Simulation summary

## FePdB [Ima2]
DFT (PBEsol) results
average DOS within approximately ±0.2 eV of the Fermi level: 0.674 states/eV per atom
DOS spin polarization near E_F: -43.06 %
highest spin moment of any atom: 2.282 μB

## B2 SrCd
DFT (PBE) results
remark: without LO-TO splitting
highest Γ-point phonon frequency: 100 cm-1

## Hf5Nb2N7 [C2/m]
PET-OMAD-S (machine-learned potential) results
lowest optical phonon frequency at Γ (imaginary shown as negative): 94.45 cm-1

## GeSb2Te4 [R-3m], -1.2% equibiaxial strain in (0001)
DFT (PBEsol) results
lattice parameter a: 4.194 Å
lattice parameter c: 39.36 Å
mass per unit volume: 6.868 g/cc
average nearest-neighbor distance: 2.970 Å
shortest Sb–X distance (X in the first shell): 3.010 Å
maximum first-shell bond length around antimony: 3.129 Å
experiment: unstrained GeSb2Te4 (stable, layered, R-3m): a = 4.24, c = 41.125 Å, density = 6.467 g/cm³ (calculated from lattice parameters)